Simulation summary

We ran harmonic transition-state theory on rev-vdW-DF2 on the reaction Rh(C2H4)2(Cp)* → Rh(C2H4)2* + (Cp)* on Rh(100) (remark: this method missed its lab check on barriers; the barrier may be too low, as DFT didn't follow the whole path) and found that its log10 of the reverse rate constant in s⁻¹ at 300 °C, per site at unit coverages is -0.5 and its common logarithm of the reaction probability per molecule striking the surface from the gas at 300 °C is 0.0.
We ran harmonic transition-state theory on r²SCAN+rVV10//rev-vdW-DF2 on the reaction CH3OH* → CH3* + OH* on Ru(10-15) precovered with 5.9 C2H5 per nm² (1.35 nm² cell) (remark: the same calculation in rev-vdW-DF2 missed its lab check on clean surfaces' barriers; the layer rearranges into a higher form than its reference, and a lower one may exist; the layer rearranges into a lower form than its reference; the layer has a lower arrangement that the search missed; the search may have missed a lower arrangement of the layer) and found that its log10 of the reverse rate constant in s⁻¹ at 300 °C, per site at unit coverages is -4.0.
We ran harmonic transition-state theory on r²SCAN+rVV10//rev-vdW-DF2 on the reaction MoCp(NO)* → Mo(Cp)* + NO* on Mo(110) (remark: the same calculation in rev-vdW-DF2 missed its lab check on barriers; an adsorbate's ring lies on the surface, and has nearly left its metal; only an estimate, as no saddle converged) and found that its log10 of the reverse rate constant in s⁻¹ at 300 °C, per site at unit coverages is 5.2.
When the dissociation of adsorbed Si3H8 into adsorbed SiH3SiH2 and SiH3 on Si-terminated CoSi2(111) with 9.0 preadsorbed Cl atoms per nm² (lateral cell area: 1.12 nm²) is calculated with harmonic transition-state theory on rev-vdW-DF2 (remark: this method missed its lab check on clean surfaces' barriers; the layer rearranges into a higher form than its reference, and a lower one may exist; an adsorbed state may be short-lived; the surface itself rearranges; may include a further rebuilding of the surface; only an estimate, as no saddle converged), the log10 of the reverse rate constant in s⁻¹ at 300 °C, per site at unit coverages is 5.2.
When the reaction Al(N(CH3)2)(EtCp)* → Al(N(CH3)2)* + (EtCp)* on Al-terminated NiAl(100) is calculated with harmonic transition-state theory on rev-vdW-DF2 (remark: this method missed its lab check on barriers; the barrier may be far too high, as the top wasn't joined to the reactant; no saddle, as the path falls straight to the products), the log10 of the reverse rate constant in s⁻¹ at 300 °C, per site at unit coverages is 2.0.
When the reaction Ni(tmeda)(C2H5)Cl* → Ni(tmeda)Cl* + C2H5* on Al-terminated Ni2Al3(10-11) (tmeda: tetramethylethylenediamine) is calculated with harmonic transition-state theory on rev-vdW-DF2 (remark: this method missed its lab check on barriers), the log10 of the reverse rate constant in s⁻¹ at 300 °C, per site at unit coverages is -3.9.
We ran harmonic transition-state theory on rev-vdW-DF2 on SiH3Cl(ad) → SiH2Cl(ad) + H(ad) on Ni/Si-terminated NiSi(111) precovered with CO at 8.6 × 10¹⁴ cm⁻² (lateral cell area: 1.16 nm²) (remark: this method missed its lab check on clean surfaces' barriers; the surface itself rearranges; the layer rearranges into a higher form than its reference, and a lower one may exist) and found that its log10 of the reverse rate constant in s⁻¹ at 300 °C, per site at unit coverages is 1.6.
When the reaction Si3H8* → SiH3SiHSiH3* + H* on Co/Si-terminated CoSi(100) precovered with 4.3 PF3 per nm² (1.17 nm² cell) is calculated with harmonic transition-state theory on r²SCAN+rVV10//rev-vdW-DF2 (remark: the same calculation in rev-vdW-DF2 missed its lab check on clean surfaces' barriers; an adsorbate has partly split; the slab's lower magnetic state isn't used; further bonds break past the saddle), the log10 of the reverse rate constant in s⁻¹ at 300 °C, per site at unit coverages is 2.2.
We ran harmonic transition-state theory on r²SCAN+rVV10//rev-vdW-DF2 on the reaction Al(CH3CH(CH2)CH3)2(acac)* → Al(CH3CH(CH2)CH3)2* + acac* on Al/Cu-terminated θ-CuAl2(101) (acac: acetylacetonate) (remark: the same calculation in rev-vdW-DF2 missed its lab check on barriers) and found that its log10 of the reverse rate constant in s⁻¹ at 300 °C, per site at unit coverages is 10.4 and its common logarithm of the reaction probability per molecule striking the surface from the gas at 300 °C is 0.0.
When the reaction SiH4* + I* → SiH3* + HI* on Si-terminated NbSi2(10-12) precovered with 5.2 I per nm² (1.53 nm² cell) is calculated with harmonic transition-state theory on r²SCAN+rVV10//rev-vdW-DF2 (remark: the same calculation in rev-vdW-DF2 missed its lab check on clean surfaces' barriers; the layer rearranges into a higher form than its reference, and a lower one may exist; an adsorbed state may be short-lived; the barrier may be too high, as the path starts above the reactants' lowest state), the log10 of the reverse rate constant in s⁻¹ at 300 °C, per site at unit coverages is -3.7.
When the reaction SiH2I2* → SiH2I* + I* on Ni-terminated δ-Ni2Si(100) (axes b < a < c) precovered with 2.9 CH2CHCH2 per nm² (lateral cell area: 1.05 nm²) is calculated with harmonic transition-state theory on rev-vdW-DF2 (remark: this method missed its lab check on clean surfaces' barriers; the layer rearranges into a higher form than its reference, and a lower one may exist; the barrier may be too high, as the path starts above the reactants' lowest state; the saddle has no imaginary mode on a rigid slab; the barrier may be too low, as DFT didn't follow the whole path), the log10 of the reverse rate constant in s⁻¹ at 300 °C, per site at unit coverages is -1.0.
When the reaction Hf(NH2)Cp2Cl2* → HfCp2(NH)Cl2* + H* on Hf/N-terminated HfN(100) is calculated with harmonic transition-state theory on optB88-vdW//rev-vdW-DF2 (remark: the same calculation in rev-vdW-DF2 missed its lab check on barriers), the log10 of the reverse rate constant in s⁻¹ at 300 °C, per site at unit coverages is 3.2.
When the reaction Ir(MeCp)* → Ir(cyclo[C(CH2)CHCHCHCH])* + H* on Ir(211) is calculated with harmonic transition-state theory on r²SCAN+rVV10//rev-vdW-DF2 (remark: the same calculation in rev-vdW-DF2 missed its lab check on barriers; an adsorbate's ring lies on the surface, and has nearly left its metal), the log10 of the reverse rate constant in s⁻¹ at 300 °C, per site at unit coverages is -0.9.
When the reaction Ru(C2H4)Cl(CO)3* → RuCl(CO)3* + C2H4* on Al/Ru-terminated RuAl(110) is calculated with harmonic transition-state theory on r²SCAN+rVV10//rev-vdW-DF2 (remark: the same calculation in rev-vdW-DF2 missed its lab check on barriers; no saddle was found on the path; the slab's lower magnetic state isn't used), the log10 of the reverse rate constant in s⁻¹ at 300 °C, per site at unit coverages is 2.3.